Calculated properties

[PBEsol+DMFT] zirconium tungsten molybdenum nitride ZrWMoN₂ (Cc, No. 9): largest lasting moment of a d shell in the paramagnet = 0.067 μB, largest instantaneous moment of a d shell = 1.716 μB, mass enhancement of the quasiparticles = 1.052
[PET-OMat-S (machine-learned potential)] HfTiAu2 (P4mm), at 10 GPa: lowest optical phonon at the zone centre (negative if imaginary) = 106.5 cm⁻¹
[PBEsol+DMFT] intermetallic Ni₂GaZn (P6₃/mmc, No. 194): computed band gap = 0.0 eV
[r2SCAN+rVV10] ordered Hf₀.₇₅Ti₀.₂₅Se₁.₂₅Te₀.₇₅ (P3m1, No. 156), at 8 GPa: computed band gap = 0.0 eV
[LAK] intermetallic MgAgZn (P6̄m2, No. 187): energy of formation = 0.0 eV/atom
[GGA-PBEsol] B2 RuV (Pm3̄m, No. 221), -2% biaxial strain in the (111) plane: density of states within about 0.2 eV of the Fermi level = 1.534 states/eV per atom, mean Fermi velocity = 3.140 10⁵ m/s, energy relative to the unstrained cell = 14.27 meV/atom, mean in-plane stress, positive in tension = -9.129 GPa
[r²SCAN] intermetallic Zr₂TiCu (P4/mmm, No. 123): bulk modulus = 113 GPa
[GGA-PBEsol] yttrium sulfide Y₂S (P6₃mc, No. 186) (remark: doubtful): phonon-limited resistivity at 300 K = 78 μΩ cm